| Crystal | Symmetry | Case | Functional | Remark | Result |
|---|---|---|---|---|---|
| Tb7CoI12 | R-3 | at 300 K | r2SCAN+rVV10 | - | frequency below which heat is carried (50%) 20 cm-1; frequency below which heat is carried (90%) 58 cm-1 |
| Nb7Ru6B8 | P6/m | - | DFT (r2SCAN) | - | highest phonon energy 85 meV |
| Sr4OBr6 | P63mc | - | r2SCAN and r2SCAN+rVV10 | - | static dielectric constant 8 |
| Ba4AgAuO6 | Cmcm | at 300 K | DFT (r2SCAN) | - | frequency below which heat is carried in 100 nm grains (50%) 50 cm-1; frequency below which heat is carried in 100 nm grains (90%) 202 cm-1 |
| calcium thioaluminate (CaAl2S4) | Pnma | - | DFT (r2SCAN) | - | rms displacement at 298 K (S, a) 0.097 Å; rms displacement at 298 K (S, b) 0.092 Å; rms displacement at 298 K (S, c) 0.089 Å |
| ullmannite-type IrSbS | - | - | DFT (r2SCAN) | signs depend on the cell's orientation | second-harmonic coefficient (d14) -15.9 pm/V |
| CaSnO2S | P4mm | - | DFT (r2SCAN) | signs depend on the cell's orientation | second-harmonic coefficient (d33) -14.3 pm/V; second-harmonic coefficient (d31) -6.13 pm/V |
| Sr3Mg2Cu2Sb4 | P-3m1 | negative charge carriers (e⁻) | HSE06 + SOC | - | Seebeck coefficient at 300 K (doping 1e+18 per cm³) -510 μV/K; Seebeck coefficient at 300 K (doping 1e+19 per cm³) -314 μV/K; Seebeck coefficient at 300 K (doping 1e+20 per cm³) -136 μV/K; Seebeck coefficient at 300 K (doping 1e+21 per cm³) -52 μV/K |
| palladium(II) selenide (PdSe) | P42/m | negative charge carriers (e⁻) | HSE06 + SOC | - | highest power factor over relaxation time (300 K) 2.7 ×10¹⁰ W/(m K² s); highest power factor over relaxation time (600 K) 7.0 ×10¹⁰ W/(m K² s); highest power factor over relaxation time (900 K) 18 ×10¹⁰ W/(m K² s) |
| BiRhSe | P213 | - | DFT (r2SCAN) | - | rms displacement along one axis at 298 K (Bi) 0.069 Å; rms displacement along one axis at 298 K (Rh) 0.065 Å; rms displacement along one axis at 298 K (Se) 0.070 Å |
| Cs2SiF6 | Fm-3m | - | DFT (r2SCAN) | - | isochoric specific heat at 298 K 0.442 J/(g K) |
| Sr4Cu2O7 | P21/c | - | DFT (r2SCAN) | - | highest polar longitudinal frequency 700 cm-1 |
| Ba2ZnSi2O7 | C2/c | mobile holes (h⁺) | HSE06 + SOC | - | Seebeck coefficient at 300 K (doping 1e+18 per cm³) 669 μV/K; Seebeck coefficient at 300 K (doping 1e+19 per cm³) 471 μV/K; Seebeck coefficient at 300 K (doping 1e+20 per cm³) 277 μV/K; Seebeck coefficient at 300 K (doping 1e+21 per cm³) 110 μV/K |
| Sr4FeNbO8 | Cmmm | at 300 K | r2SCAN+U | - | lattice thermal conductivity 2.2 W/(m K); isotopically pure lattice thermal conductivity 2.2 W/(m K); lattice thermal conductivity in 100 nm grains 2.0 W/(m K); lattice thermal diffusivity 0.91 mm²/s; isochoric heat capacity 2.44 MJ/(m³ K); heat capacity weighted anharmonic linewidth percent of frequency 7.1 |
| Cu2HgGeSe2S2 | C2 | - | r2SCAN + SOC | The undoped crystal's own electrons and holes change the coefficient by 10 μV/K or more up to 10¹⁹ per cm³ at 300 K, up to 10²⁰ at 600 K and up to 10²⁰ at 900 K, and the second set's often at heavier doping and lower temperature too. Those values, of which some even have their sign reversed, hang on the gap, and on giving electrons and holes the same relaxation time. r2SCAN usually makes a gap too narrow. HSE06 gives these bands a gap of 0.74 eV | undoped Seebeck coefficient with scattering by density of states (300 K) -77 μV/K; undoped Seebeck coefficient with scattering by density of states (600 K) -45 μV/K; undoped Seebeck coefficient with scattering by density of states (900 K) -34 μV/K |
| Ca2Sb2O2Se3 | C2/m | negative charge carriers (e⁻) | r2SCAN + SOC | The undoped crystal's own electrons and holes change the coefficient by 10 μV/K or more up to 10¹⁸ per cm³ at 600 K and up to 10¹⁹ at 900 K, and the second set's often at heavier doping and lower temperature too. Those values hang on the gap, and on giving electrons and holes the same relaxation time. r2SCAN usually makes a gap too narrow. HSE06 gives these bands a gap of 0.63 eV | highest power factor over relaxation time (300 K) 20 ×10¹⁰ W/(m K² s); highest power factor over relaxation time (600 K) 55 ×10¹⁰ W/(m K² s); highest power factor over relaxation time (900 K) 84 ×10¹⁰ W/(m K² s) |